DFT results

r2SCAN+rVV10//rev-vdW-DF2 run on atomic Cl adlayer on Si-terminated TaSi2(10-12), in-plane cell area 1.53 nm² (remark: not checked against measurements; the surface itself rearranges) finished: mean formation energy per adsorbate (7.9 per nm², against Cl2(g)) = -2.17 eV, mean formation energy per adsorbate (11.1 per nm², against Cl2(g)) = -1.91 eV
PBEsol run on bare AlN(10-10), band of the C-H stretch of CH3 bonded to Al and Si (one mode per cell) at the reacting site after the step SiMe3(NMe2) → SiMe3* + NMe2*, in-plane cell area of 0.9 nm² (remark: the product may have lower forms) finished: mean length of the stretching bonds = 1.107 Å
r2SCAN+rVV10 run on bare TiN(100), H2 adsorbed on a full inhibitor layer of ethanol (bound by EtOH → C2H5O* + ½ H2; 6.7 per nm²), 1.78 nm² cell (remark: this method missed its lab check on layers' densities and losses) finished: molecular adsorption energy (negative if bound) = -0.04 eV
r2SCAN+rVV10 run on clean C54-TiSi2(001), MoCl5 adsorbed on a full inhibitor layer of butylphosphonic acid (bound by BuPO3H2 → PC4H10O3* + H*; 3.8 per nm²), less one molecule per cell,, A = 1.57 nm² per cell (remark: the adsorbed precursor is ionized, so this holds only at about one per cell; the slab has a lower form) finished: shortest distance from the molecule's Cl to an inhibitor's H = 1.94 Å, height of the precursor's Mo above the undisturbed layer's top heavy atom = -2.3 Å, net Bader charge of the adsorbed molecule = -0.83 e
rev-vdW-DF2 run on C_Co in CoSi(100) (Co/Si-terminated, site depth 0.1 Å), relaxed C position: off-site (remark: this method missed its lab check on pure metals; reference state: run without spin, though it may be magnetic) finished: segregation energy (from the like site 4.3 Å deep, negative if this site is favored) = -2.07 eV
HSE06 run on F on O's site in amorphous In-Ga-Zn oxide (In:Ga:Zn = 2:1:2), at an O site originally bonded to Ga at 1.90 Å, Zn at 2.05 Å, Zn at 2.05 Å, Zn at 2.05 Å, Fermi level at the conduction band minimum, against ½F2 and ½O2 (remark: a learned potential made the glass; not checked against measurements; one site in one model; in a larger cell the conduction band may take its electrons; includes a lasting rearrangement of the glass) finished: formation energy (charge -1) = 1.23 eV
r2SCAN run on monoclinic ZrO2 in P21/c, W migration by the interstitial mechanism, path: the lowest for long-range travel along one line, charge +2 (remark: a rival form or path lies close; a doubtful electronic state; not checked against measurements) finished: migration barrier at a hydrostatic volume change of -1.5% = 2.952 eV, migration barrier at a hydrostatic volume change of +1.5% = 2.855 eV, migration barrier at -2% biaxial strain in the (001) plane = 3.338 eV, migration barrier at +2% biaxial strain in the (001) plane = 2.527 eV, migration barrier at -1% strain under uniaxial stress along [100] = 2.900 eV, migration barrier at +1% strain under uniaxial stress along [100] = 2.915 eV
ωB97M-V/SMD//B3LYP-D4 run on the second intermediate in the aqueous oxidation of the Si-Si bond of Si(OH)3-SiH3 (a cluster model of silicon) by H2O2 with HCl, 3 further explicit waters, etchant at 1 mol/L, its parts already together, multistep oxidation; at this point: adduct finished: Si-Si Wiberg bond order (bond to the leaving group) = 0.88, intrinsic atomic orbital charge on the central Si = 1.49 e, intrinsic atomic orbital charge on the leaving Si = 0.32 e